We ran LAK on Hf3SeS2 (Cmcm, no. 63) and found that its density of states within about 0.4 eV of the Fermi level is 0.291 states/eV per atom.

When Mg3La3CuAu2Zn3 (Imm2, no. 44) is calculated with DFT (PBEsol), the density of states within about 0.4 eV of the Fermi level is 0.535 states/eV per atom, the shear modulus (Hill average) is 22.11 GPa, the Young's modulus (Hill average) is 59.79 GPa, the highest zone-centre vibration of the computed cell is 203.3 cm⁻¹, the energy of mixing from MgLaCuZn and MgLaAuZn in the F-43m structure is 1.778 meV/atom and the Poisson's ratio (Hill average) is 0.352.